First-principles data

Al2 Be1 N4 Si1 [No. 121] by r²SCAN => powder d_eff 0.54 pm/V, maximum SHG coefficient d for parallel pump and harmonic polarizations 0.74 pm/V, Miller δ 0.015 pm/V